Within ωB97M-V/SMD//B3LYP-D4, the aqueous cleavage of the Si-O bond of Si(OH)3-OCH3 (a cluster model of deposited SiO2) by HF2⁻ (3 further explicit waters, etchant at 1 mol/L, associative path) (remark: this method missed its lab check) is found to have a ΔG(separated reactants → product complex) at 25 °C of -2.5 kJ mol⁻¹.
the H2SO4-aided aqueous reaction of water with the SiO2 model cluster SiF3-OSi(OH)3 that breaks the Si–O bond (3 further explicit waters, etchant at 1 mol/L, its parts already together, associative path) was studied in PBE0-D3(BJ)/SMD//B3LYP-D4 (remark: this method missed its lab check), where its ΔG(separated reactants → product complex) at 25 °C equals 32.8 kJ mol⁻¹.
Within r2SCAN-D4/SMD//B3LYP-D4, the aqueous cleavage of the Ti-N bond of Ti(OH)3-NH2 (a cluster model of the oxidised surface of a nitride of Ti) by HF2⁻ (3 further explicit waters, etchant at 1 mol/L, a path on which the metal first binds the new group) (remark: this method missed its lab check; includes the metal's uptake of water; the metal may hold too few waters) is found to have a ΔG(separated reactants → product complex) at 25 °C of -62.2 kJ mol⁻¹.
H3PO4-assisted hydrolysis of the Si–O bond in the silicon oxynitride cluster model Si(OSiH3)2(NH2)-OSiH3 in aqueous solution (3 further explicit waters, etchant at 1 mol/L, associative path) was studied in r2SCAN-D4/SMD//B3LYP-D4 (remark: this method missed its lab check), where its ΔG(separated reactants → product complex) at 25 °C equals 4.1 kJ mol⁻¹.
the aqueous cleavage of the Si-N bond of Si(NHSiH3)2F-NHSiH3 (a cluster model of silicon nitride) by water (3 further explicit waters, in pure water, associative path) was studied in PBE0-D3(BJ)/SMD//B3LYP-D4 (remark: this method missed its lab check), where its ΔG(separated reactants → product complex) at 25 °C equals -18.7 kJ mol⁻¹.
the Si–O bond-breaking reaction of the OH⁻ anion with the silylated oxide or low-κ film model cluster SiF3-OSi(CH3)3 in water (3 further explicit waters, etchant at 1 mol/L, associative path) was studied in ωB97M-V/SMD//B3LYP-D4 (remark: this method missed its lab check), where its ΔG(separated reactants → product complex) at 25 °C equals -55.6 kJ mol⁻¹.
the aqueous cleavage of the Si-Si bond of SiF-Si across the dimer of a nine-atom cage cut from Si(100) and capped with H (a cluster model of silicon) by HF2⁻ (3 further explicit waters, etchant at 1 mol/L, associative path) was studied in ωB97M-V/C-PCM//B3LYP-D4 (remark: this method missed its lab check), where its ΔG(separated reactants → product complex) at 25 °C equals -105.4 kJ mol⁻¹.
the reaction Si(OH)3-OHf(OH)3 + HF (aqueous Si–O cleavage, Hf silicate cluster model) (3 further explicit waters, etchant at 1 mol/L, associative path) was studied in ωB97M-V/C-PCM//B3LYP-D4 (remark: this method missed its lab check; includes the metal's uptake of water; the metal may hold too few waters; forms with a further bridge, which can be much lower, were left out), where its ΔG(separated reactants → product complex) at 25 °C equals -57.8 kJ mol⁻¹.
Within LC-ωPBE-D3(BJ)/SMD//B3LYP-D4, the aqueous cleavage of the Si-O bond of Si(OH)2F-OSiH3 (a cluster model of SiO2) by H2SO4 (3 further explicit waters, etchant at 1 mol/L, its parts already together, associative path) (remark: this method missed its lab check) is found to have a ΔG(separated reactants → product complex) at 25 °C of 47.4 kJ mol⁻¹.
Within LC-ωPBE-D3(BJ)/SMD//B3LYP-D4, Si-Si scission by HF(aq) (Si model cluster: Si(OH)3-SiH2OH) (3 further explicit waters, etchant at 1 mol/L, associative path) (remark: this method missed its lab check) is found to have a ΔG(separated reactants → product complex) at 25 °C of -114.9 kJ mol⁻¹.
Within ωB97M-V/SMD//B3LYP-D4, the aqueous cleavage of the Si-Si bond of Si(SiH3)F2-SiH3 (a cluster model of silicon) by water (helped by HF) (3 further explicit waters, etchant at 1 mol/L, associative path) (remark: this method missed its lab check) is found to have a ΔG(separated reactants → product complex) at 25 °C of -95.4 kJ mol⁻¹.
Within LC-ωPBE-D3(BJ)/SMD//B3LYP-D4, HF2⁻-mediated Si–O bond scission in the SiO2 model cluster Si(OSiH3)(OH)2-OH in water (3 further explicit waters, etchant at 1 mol/L, associative path) (remark: this method missed its lab check) is found to have a ΔG(separated reactants → product complex) at 25 °C of 6.1 kJ mol⁻¹.
the aqueous cleavage of the Si-H bond of Si(SiH3)F2-H (a cluster model of silicon) by HF2⁻ (3 further explicit waters, etchant at 1 mol/L, associative path) was studied in PBE0-D3(BJ)/SMD//B3LYP-D4 (remark: this method missed its lab check), where its ΔG(separated reactants → product complex) at 25 °C equals -99.5 kJ mol⁻¹.
Within ωB97M-V/SMD//B3LYP-D4, the aqueous cleavage of the Si-N bond of Si(NHSiH3)2(OH)-NHSiH3 (a cluster model of silicon nitride) by water (helped by F⁻) (3 further explicit waters, etchant at 1 mol/L, associative path) (remark: this method missed its lab check) is found to have a ΔG(separated reactants → product complex) at 25 °C of -18.0 kJ mol⁻¹.
Within ωB97M-V/SMD//B3LYP-D4, H3O⁺-assisted hydrolysis of Si(OSiH3)(OH)F–OSiH3 (a cluster mimicking SiO2) at the Si–O bond in water (3 further explicit waters, etchant at 1 mol/L, associative path) (remark: this method missed its lab check; probably too high, as the hydronium must stay beside the bond) is found to have a ΔG(separated reactants → product complex) at 25 °C of 49.9 kJ mol⁻¹.
Within ωB97M-V/C-PCM//B3LYP-D4, the aqueous cleavage of the B-O bond of B(OH)2-OSi(OH)3 (a cluster model of borosilicate glass) by water (helped by H2PO4⁻) (3 further explicit waters, etchant at 1 mol/L, associative path) (remark: this method missed its lab check) is found to have a ΔG(separated reactants → product complex) at 25 °C of -0.9 kJ mol⁻¹.